Task: estimate the r2SCAN+D3(BJ) result for Mg replacing Sr (Mg_Sr) in infinite-layer SrCuO2 (on 1 of 8 sublattice sites).
Answer: energy of substitution 2.02 eV

Task: estimate the SevenNet-l3i5 (machine-learned potential) result for a neutral Cu vacancy (site 1 of 2) in Zr4FeCu3 (space group P4/mmm) (32-atom cell, from the pure elements).
Answer: E_form 1.15 eV

Task: estimate the GGA-PBEsol result for a neutral Pt-site vacancy (V_Pt) (12-fold site) in Pt5CuP (space group No. 123) (28-atom host supercell).
Answer: density of states within about 0.4 eV of the Fermi energy 0.682 states/eV per atom

Q: What does r²SCAN give for a neutral O interstitial in LaScGe2O7 (space group C2) (33-atom cell, from the pure elements)?
A: The E_form is 1.35 eV.

Task: estimate the r²SCAN result for a neutral Cu-site vacancy (V_Cu) in CsNa2CuO2 (space group No. 139) (30-atom host supercell).
Answer: net spin magnetisation per cell 1 μ_B and maximum local spin moment 0.142 μ_B

Task: estimate the r²SCAN result for the (110) facet of SrY4In5 (space group No. 123) (film thickness 8.0 Å).
Answer: work function Φ 3.69 eV

Q: What does HSE give for a neutral O-site vacancy (V_O) (4-fold site) in ordered Hf0.75Zr0.25O2 (space group No. 111) (24-atom cell, chemical potentials of the pure elements)?
A: The E_form is 6.26 eV.

Q: What does r²SCAN give for Bi replacing Nb (Bi_Nb) in Nb3Ir (space group No. 223) (on 1 of 24 sublattice sites)?
A: The energy of substitution is 1.96 eV.

Q: What does HLE17 give for the (010) facet of GaAlBAs3 (space group No. 8) (film thickness 5.6 Å)?
A: The ionization potential is 6.37 eV.

Task: estimate the GGA-PBEsol result for RbI3 (space group Pnma).
Answer: cell volume per atom 42.7 Å³/atom

Q: What does HSE give for the (110) facet of ordered Mg0.5Hg0.5Te (space group No. 122) (film thickness 11.4 Å)?
A: The avg. NN distance rNN is 2.770 angstrom, the extent of the slab's atomic coordinates along the surface normal is 9.636 angstrom and the minimum atomic pair distance r_min is 2.732 angstrom.

Q: What does GGA-PBEsol give for neutral Li on the Se site (Li_Se) in RbLiSe (space group No. 129) (24-atom host supercell)?
A: The average outward displacement of the defect's nearest neighbors is 0.163 angstrom and the largest displacement magnitude among host-lattice atoms is 0.209 angstrom.

Q: What does GGA-PBEsol give for a (0001) film of LaBr3 (about 11 Å thick)?
A: The ionization potential is 6.43 eV.

Q: What does GGA-PBEsol give for AgZnTe2 (space group No. 122)?
A: The cell volume per atom is 28.8 Å³/atom.

Task: estimate the r²SCAN result for Pb replacing Na (Pb_Na) in double perovskite NaMgLaWO6 (space group No. 12) (on 1 of 4 sublattice sites).
Answer: net spin magnetisation per cell 1 μ_B and maximum local spin moment 0.186 μ_B

Task: estimate the SG4 result for the (001) facet of WRh2 (space group No. 141) (film thickness 5.7 Å).
Answer: density of states within about 0.2 eV of the Fermi energy 1.252 states/eV per atom